Task: estimate the SOGGA result for the MoPt2Ge3(1 1 0) surface in No. 26 (10.1 Å thick film).
Answer: work function φ 4.67 eV

Task: estimate the PBEsol result for the (11-20) surface of YZrPSe in R3m (7.5 Å film).
Answer: work function φ 3.34 eV

Task: estimate the TASK result for the point defect Cu_{Ge} in a sheet of Ge2AlTaO6 (substitution level 1/6) (remark: doubtful).
Answer: work function φ 6.28 eV

Task: estimate the v2-sregTM result for the HfCu2(1 1 0) surface in No. 139 (6.9 Å thick film).
Answer: work function φ 4.25 eV